Calculated properties

crystal & symmetry & method & modulus of elasticity in shear [GPa] & Young modulus [GPa] \\
\hline
TmCo4Sn6 & I-42m & DFT-r2SCAN & 57 & 145 \\
trigonal ordered In₀.₅Ga₀.₅N & P3m1 & DFT-r2SCAN & 73 & 190 \\
orthorhombic O₈Sn₃Zr & Pmn2₁ & DFT-r2SCAN & 98 & 255 \\
cubic Au₇Ni & Fm-3m & DFT-r2SCAN & 24 & 70 \\
orthorhombic perovskite barium plutonate & - & r2SCAN+rVV10 & 53 & 139 \\
perovskite terbium orthochromite & - & r2SCAN+U & 106 & 271 \\
tetragonal FeGaRh₂ & P4/mmm & DFT-r2SCAN & 88 & 232 \\
AgAu3Sc4O8 & R-3m & DFT-PBEsol & 44 & 121 \\